DFT results

## zinc-blende InP (F-43m), Ga on P's site, charge 0, spin 1, about C3v symmetry, nucleus: P with 4 In at 2.53 to 2.56 Å, 4.34 Å from the atom with the most spin, mean of 3 alike
PBEsol on HSE06 geometries results
remark: the ground state is unsure; the isotropic part lacks core polarization; in a test radical the isotropic part was over 25% off the all-electron value
isotropic component of the phosphorus-31 hyperfine tensor: 8.22 MHz
anisotropic part of the ³¹P hyperfine tensor, (A∥ − a_iso)/2: 5.21 MHz